compound & space group & case & theory & remark & result \\
\hline
monoclinic Rh2Ni5Cr2 & C2/m, no. 12 & - & r2SCAN + spin-orbit coupling & - & MAE/V 0.79 MJ/m³; magnetocrystalline anisotropy (MCA) 0.26 meV per magnetic atom \\
rhombohedral Ga4Ir2RhSr & R-3m, no. 166 & 193Ir Mössbauer parameters & DFT-r2SCAN & - & quadrupolar splitting for Ir 0.09 mm/s \\
hexagonal BaGeTeO6 & P-6c2, no. 188 & Te-on-Ge antisite, in the growth regime where the defect forms most readily & r2SCAN with HSE06 band edges & further charges may be stable & formation energy with the Fermi level at midgap 0.60 eV \\
monoclinic CrCo3S4 & Cm, no. 8 & - & DFT-r2SCAN & - & energy of cohesion 4.21 eV per atom; volumetric mass density 4.08 g/cc \\
orthorhombic IrRh3Nb12 & Pmmm, no. 47 & 193Ir Mössbauer parameters & DFT-r2SCAN & - & quadrupolar splitting for Ir 0.03 mm/s \\
cubic SnTe3O8 & Ia-3, no. 206 & Sb replacing Sn, in the growth regime where the defect forms most readily & r2SCAN with HSE06 band edges & - & defect formation energy at the valence band maximum (q = 0) 0.98 eV \\
orthorhombic Au2BaAsSe4 & I222, no. 23 & - & r2SCAN+rVV10 & - & gold electric field gradient (V_zz) -38.0 ×10²¹ V/m²; EFG asymmetry (Au) 0.08 \\
LaAsO3 & P21/m & - & GW (G0W0 from r2SCAN) & - & calculated band-gap energy 4.67 eV \\